Q: What does DFT-HSE06 give for HfNbSi2C4 (P3m1, No. 156)?
A: The mean atomic volume is 12.6 Å³/atom.

Q: What does SCAN+rVV10 give for Tl2GeSeTe (P2_1/m, No. 11) (remark: doubtful: it includes the strain energy of another functional's geometry)?
A: The formation energy is -0.24 eV per atom.

Task: estimate the DFT-HSE06 result for La3FeBi (R3m, No. 160) (-2% biaxial strain in the (0001) plane).
Answer: calculated energy band gap 0.00 eV

Task: estimate the DFT-r2SCAN result for MoN (P6_3/mmc, No. 194) (-2.4% biaxial strain in the (11-20) plane).
Answer: lowest optical phonon frequency at Γ (imaginary shown as negative) 120.5 cm⁻¹

Q: What does DFT-HSE06 give for CsKRb2Mg4As4 (I4mm, No. 107)?
A: The calculated Eg^dir is 1.824 eV, the mh* (harmonic average over directions) is 0.628 m_0, the G_Hill is 16.91 GPa, the VRH Young's modulus is 40.75 GPa, the c11 is 64.39 GPa and the c12 is 8.71 GPa.

Q: What does DFT-r2SCAN give for GaB4As3PSb (P1, No. 1) (-2.4% uniaxial strain along [100])?
A: The maximum first-shell B–neighbour separation r_max is 2.277 Å and the average strain perpendicular to the loading direction is 0.581 %.

Task: estimate the DFT (LDA) result for MoP2 (C2/m, No. 12) (at 6 GPa).
Answer: electronic DOS in a window of about ±0.2 eV centered on the Fermi energy 0.201 states/eV per atom

Q: What does PET-OMat-S (machine-learned potential) give for HfMoSn2S8 (C2/m) (remark: without LO-TO splitting)?
A: The highest optical phonon frequency at Γ is 325 cm⁻¹.